Calculated properties

* Cu4O3 [I41/amd], W substituting for Cu (4-fold site), 1 in 16: DFT-PBEsol (remark: doubtful: it relaxed to a cell whose proportions differ from the given one's by over 8%) substitutional energy -0.70 eV
* thortveitite-type Mn2P2O7, Bi_Mn, 1-in-8 replacement: PBEsol+DMFT (remark: not the ground state) largest paramagnetic-state d-shell local moment at long times 4.887 Bohr magnetons, max. d-shell μ_inst 4.898 Bohr magnetons
* Cs2BaSn2S4 [C2/m, monoclinic]: DFT-HSE06 unit-cell parameter a 18.55 Å, cell length b 4.213 Å, lattice constant c 8.880 Å, calculated density 4.140 g/cm3, average nearest-neighbour interatomic distance 2.830 Å, conventional unit cell angle β 117.3 deg
* AuIn2Sn2Sb [R-3m, rhombohedral]: PET-OMAD-S (machine-learned potential) E_f -0.04 eV per atom
* Ba2AuCu3As4 [P-4m2], neutral As vacancy (site 2 of 3), 40-atom cell, from the pure elements: SevenNet-l3i5 (machine-learned potential) formation enthalpy 0.50 eV
* IrPt, (001) slab, roughly 8 Å in thickness, outermost Ir sites occupied by Co: DFT-HSE06 mean density of states in a window of roughly ±0.2 eV centred on E_F 0.487 states/eV per atom, spin polarization P close to the Fermi level -5.87 %, max. atomic spin moment m_s 2.621 Bohr magnetons
* Mg3WPt12 [P4/mmm, tetragonal], Sn_Mg (site 1 of 2), 1-in-6 replacement: N12 mean density of states in a window of roughly ±0.4 eV centred on E_F 0.656 states/eV per atom
* ordered AgGaS0.5Se1.5 [C2, monoclinic], (100) surface, t_film = 5.4 Å: DFT-r2SCAN electron affinity 4.42 eV
* LiSr2RuO6 [I4/m, tetragonal], (100) surface, t_film = 5.4 Å: DFT-PBEsol max. atomic spin moment m_s 0.650 Bohr magnetons
* MgRhSi2 [Cmcm, orthorhombic], (010) surface, t_film = 17.9 Å: DFT-HSE06 work function Φ 3.54 eV
* Ag5Te2S [C2/c]: PET-OMAD-S (machine-learned potential) Voigt–Reuss–Hill shear modulus 8.60 GPa, Young's modulus (Voigt–Reuss–Hill average) 23.84 GPa, max. Γ phonon freq. (computed cell) 320.6 1/cm, VRH Poisson's ratio 0.387, polycrystalline longitudinal sound velocity 2.561 km/s, transverse sound velocity v_t of the polycrystalline aggregate 1.099 km/s
* Sc2CuS, (110) slab, ca. 10 Å thick, in the ordered crystal's own setting, outermost Sc sites occupied by Y: DFT-HSE06 calculated bandgap 0.00 eV
* ordered W0.5Mo0.5Pt [Pm, monoclinic], Ta_Mo (next to 2 Mo, 8 Pt and 2 W), 1-in-8 replacement: DFT-r2SCAN unit-cell parameter a 5.603 Å, cell length b 4.506 Å, lattice constant c 5.605 Å, ⟨d⟩ from the doped site to its 12 NNs 2.796 Å, atomic volume change ΔΩ/Ω_0 0.446 %
* ErAgW2O8 [C2/m, monoclinic], neutral V_O (site 1 of 5), 24-atom supercell: PBEsol+SOC (remark: doubtful) total spin magnetic moment of the cell 5.682 Bohr magnetons, max. atomic spin moment m_s 2.638 Bohr magnetons, highest atom-resolved orbital moment m_L in absolute value 3.176 Bohr magnetons
* Sr4Ni3PdIn4 [Pm, monoclinic]: DFT-PBEsol mean density of states in a window of roughly ±0.4 eV centred on E_F 0.621 states/eV per atom, E_mix (ref. SrPdIn and SrNiIn, both Pnma) 0.971 meV/atom
* Fr2NiCl6 [Fm-3m], (110) surface, 7.3 Å film: DFT-HSE06 γ_surf 0.10 J/m2
* Zr2AuAl2 [P4/mbm, tetragonal]: PET-OMat-S (machine-learned potential) E_f -0.59 eV per atom
* LaIrAl3 [I4mm], (100) surface, 6.4 Å film: BLYP work function Φ 3.43 eV
* Hf3Ni4Ge2Si2 [C2/m], Ga substituting for Si, 1 in 6: DFT-r2SCAN unit-cell parameter a 7.483 Å, cell length b 12.74 Å, lattice constant c 3.853 Å, ⟨d⟩ from the doped site to its 6 NNs 2.411 Å, atomic volume change ΔΩ/Ω_0 0.627 %
* Hf5ZrS2Se10 [P1, triclinic]: GW (G0W0 from r²SCAN) calculated bandgap 1.37 eV
* Nb5Fe4Si4 [I4/m, tetragonal]: DFT (LDA) mean density of states in a window of roughly ±0.4 eV centred on E_F 0.706 states/eV per atom
* B11 TiAu [P4/nmm, tetragonal], Cu_Au, 1-in-16 replacement: DFT-PBEsol substitutional energy 0.71 eV
* In6AlN7 [R3m, rhombohedral], Ge_N (site 5 of 7), 3.57% Ge-doped: r²SCAN+D3(BJ) (remark: doubtful: the moment doesn't fit the electron count, so bands are partly filled on this k-mesh) calculated energy of the lowest unoccupied state relative to the highest occupied state 0.000 eV
* Cu6ZnGa [P-6m2, hexagonal], Li_Ga, 1-in-6 replacement: DFT-r2SCAN unit-cell parameter a 5.131 Å, lattice constant c 4.196 Å, ⟨d⟩ from the doped site to its 12 NNs 2.568 Å, atomic volume change ΔΩ/Ω_0 -0.333 %
* Ge4SiC [I-4m2, tetragonal], neutral V_C, 30-atom supercell: DFT-r2SCAN avg. 1NN radial relaxation around the defect (+ outward, − inward) 0.009 Å, displacement d_max of the most displaced host atom 0.235 Å
* Ag7Au2Cu [Pm, monoclinic]: DFT-PBEsol mean atomic volume 16.2 Å^3/atom
* Ga5AlPSb5 [P1, triclinic], neutral Al_Sb (site 2 of 5), 24-atom supercell: DFT-r2SCAN avg. 1NN radial relaxation around the defect (+ outward, − inward) -0.102 Å, displacement d_max of the most displaced host atom 0.137 Å
* TaCo3 [I4/mmm, tetragonal], Mo_Ta, 20% Mo-doped: DFT-PBEsol mean density of states in a window of roughly ±0.4 eV centred on E_F 1.197 states/eV per atom, spin polarization P close to the Fermi level -23.74 %, total spin magnetic moment of the cell 9.343 Bohr magnetons, max. atomic spin moment m_s 0.902 Bohr magnetons
* L12 MnPt3 [Pm-3m, cubic], (311) surface, t_film = 3.5 Å: DFT-PBEsol work function Φ 5.01 eV
* CsHO [Pnma, orthorhombic], (100) surface, t_film = 6.6 Å: HISS+SOC calculated bandgap 4.43 eV
* alpha-CaF2, Pd_Ca, 1-in-8 replacement: DFT-HSE06 (remark: doubtful: it includes the strain energy of another functional's geometry) substitutional energy 8.60 eV
* Sr2Pd3 [Cmce], (110) surface, 9.7 Å film: DFT-HSE06 work function Φ 3.03 eV